{"formula": "Y4Pd4SiBi", "sg": "P4/m", "xc": "PET-OMAD-S (machine-learned potential)", "incompressibility [GPa]": 91}
{"formula": "ScInN2", "sg": "R-3m", "xc": "MACE-MPA-0 (machine-learned potential)", "modulus of rigidity (Hill average) [GPa]": 102.3, "Hill-averaged Young's modulus [GPa]": 255.5, "c11 [GPa]": 334.8, "c12 [GPa]": 106.3, "c13 [GPa]": 78.87, "c33 [GPa]": 325.4}
{"formula": "PtPd2NiGe4", "sg": "Pm", "xc": "DFT (PBE)", "theoretical band-gap energy [eV]": 0.0}
{"formula": "calcite CaCO3", "sg": "R-3c", "xc": "r2SCAN meta-GGA", "lattice parameter a [Å]": 5.021, "cell parameter along the c axis [Å]": 16.96, "volumetric mass density [g/cm³]": 2.693, "mean distance to the closest neighbouring atom [Å]": 1.506, "shortest O–X distance (X in the first shell) [Å]": 1.291, "largest O–ligand distance in the first coordination shell [Å]": 1.291, "observed": "a = 4.99, c = 17.04 Å (calcite), density = 2.7 g/cm³ (calcite)"}
{"formula": "FeSb2", "sg": "I4/mcm", "case": "+0.5% uniaxial strain along [001]", "xc": "DFT (PBEsol)", "mean transverse strain ε_trans [%]": -0.094}
{"formula": "CaMnSO2", "sg": "P4/mmm", "case": "at 6 GPa", "xc": "DFT-LDA", "volume change [%]": -3.873}
{"formula": "Ba2CuSe3", "sg": "P-6", "xc": "DFT (PBEsol)", "volume [Å^3/atom]": 38}
{"formula": "Cu2ClI", "sg": "Pmc21", "xc": "SevenNet-l3i5 (machine-learned potential)", "modulus of rigidity (Hill average) [GPa]": 12.45, "Hill-averaged Young's modulus [GPa]": 34.12}
{"formula": "WMoS2Se2", "sg": "P-3m1", "case": "+1% uniaxial strain along [1-100]", "xc": "r2SCAN+D3(BJ)", "reciprocal of the direction-averaged inverse hole effective mass [m₀]": 1.050, "strain-induced change in total energy [meV/atom]": 1.145, "longitudinal stress in uniaxial tension (+) or compression (−) [GPa]": 2.004}
{"formula": "TaNbSb2", "sg": "P1", "case": "P1 order", "xc": "DFT (PBEsol)", "volume [Å^3/atom]": 21}
{"formula": "HgZn3S4", "sg": "P3m1", "xc": "LDA (VWN)", "theoretical band-gap energy [eV]": 0.7}
{"formula": "MgSiN2", "sg": "P3m1", "case": "+1% biaxial strain in the (0001) plane", "xc": "DFT (PBE)", "lowest zone-center optical phonon frequency (negative if imaginary) [cm-1]": 211.5, "mean high-frequency relative permittivity": 4.815, "static refractive index n(0) averaged over directions": 2.194}